ZrCl$_{4}$ on a (2×2)-O overlayer at fcc hollows on Ir(111), θ_O = 1/4 ML, not dissociated, surface concentration 0.98E14 cm-2 by rev-vdW-DF2 → shortest bond from adsorbate Zr to surface Ir 2.83 Å